{"formula": "Sc2HfWReOs3", "sg": "R3m", "xc": "r2SCAN", "magnetic moment [μB/atom]": 0.00}
{"formula": "Gd2Th2UO10(01-15)", "sg": "R-3m", "xc": "r2SCAN", "ionization potential [eV]": 6.10}
{"formula": "CsV4O10(001)", "sg": "C2/m", "xc": "r2SCAN", "remark": "on (001), next to O and V", "barrier to splitting gaseous H2 in r2SCAN [eV]": 1.68, "transition-state energy for splitting H2 in r2SCAN [eV]": 1.68, "energy of H2's fragments side by side in r2SCAN [eV]": 1.06}
{"formula": "ScTi2Ru4Bi", "sg": "I4/mmm", "xc": "PBEsol", "bulk modulus [GPa]": 206}
{"formula": "Sb16Te3", "sg": "R-3m", "xc": "r²SCAN+D4", "bulk modulus [GPa]": 37}
{"formula": "Li3Ca2PN4", "sg": "P21/m", "case": "(110) surface", "xc": "r2SCAN", "surface energy [J/m2]": 1.12}
{"formula": "Th2Tc2CoNiSi4", "sg": "Ibam", "xc": "r2SCAN", "volume [Å³/atom]": 16.8}
{"formula": "InSn4Sb", "sg": "R-3m", "xc": "r2SCAN", "theoretical band gap [eV]": 0.00}
{"formula": "Mo2TcGe3Si3", "sg": "Pnma", "xc": "r2SCAN", "shear modulus [GPa]": 121, "Young's modulus [GPa]": 299}
{"formula": "Er2RhSi3", "sg": "C2221", "case": "(100) surface", "xc": "r²SCAN+rVV10", "work function [eV]": 4.11}
{"formula": "MgHf2Ti3N6", "sg": "C2/m", "xc": "r2SCAN", "density [g/cm³]": 8.18, "energy above competing phases [meV/atom]": 33, "cohesive energy [eV/atom]": 6.60, "states at Fermi level [per eV per atom]": 0.34}
{"formula": "LaC9", "sg": "P6/mmm", "xc": "r²SCAN+rVV10", "magnetic moment [μB/atom]": 0.00}